strontium tantalum oxide (SrTa2O6) in Pbam, No. 55 | r²SCAN | volumetric mass density 7.53 g cm⁻³ | energy relative to competing phases 25 meV per atom | E_coh 7.13 eV/atom
Hf-Ni-Au compound HfNi4Au in F-43m, No. 216 | r²SCAN | volumetric mass density 13.17 g cm⁻³ | energy relative to competing phases -87 meV per atom | E_coh 5.16 eV/atom | D(EF) 0.62 per eV per atom
zirconium nitride (Zr4N5) in I4/m, No. 87 | r²SCAN | net magnetic moment μ 0.0 μ_B/atom
V-Cr compound V3Cr4 in R3m, No. 160 | r²SCAN | V/N 13 Å³/atom
Zr-Pd-Au compound ZrPd6Au in P4/mmm, No. 123 | PBEsol | net magnetic moment μ 0.0 μ_B/atom
potassium cadmium telluride (K2CdTe2) in Ibam, No. 72 | r2SCAN+rVV10 | modulus of rigidity (G) 7 GPa | E-modulus 19 GPa
Ag2HgGeTe4 in I-4, No. 82 | r²SCAN | modulus of rigidity (G) 14 GPa | E-modulus 38 GPa
zirconium iron silicide (ZrFe5Si3) in P63/m, No. 176 | r²SCAN | V/N 13 Å³/atom
BiGe3Te6 in P21/m | r2SCAN+rVV10 | net magnetic moment μ 0.0 μ_B/atom
Pr-Ni compound PrNi3 in R-3m, No. 166, (0001) slab | r²SCAN | work function φ 2.8 eV
(0 1 1) Ga3SiCN3 surface in Pm, No. 6 | r²SCAN (remark: may be polar) | surface formation energy 2.1 J m⁻²
AlGeTe in R-3m, No. 166 | HSE06 | theoretical smallest direct gap 1.31 eV | theoretical energy gap including spin-orbit interaction 1.24 eV
Ba8Sr23NiO32 in Pmmm | r²SCAN | incompressibility 85 GPa
Ga3AlNb12O36 in Cm | r2SCANh | V/N 12 Å³/atom
alpha-GaPO4 in P3121 | r2SCAN+rVV10 | volumetric mass density 3.67 g cm⁻³ | energy relative to competing phases -47 meV per atom | E_coh 5.31 eV/atom [observed: density = 3570 kg/m³]
magnesium zinc titanium oxide (MgZnTi2O6) in R3, No. 146 | HSE06 | V/N 10 Å³/atom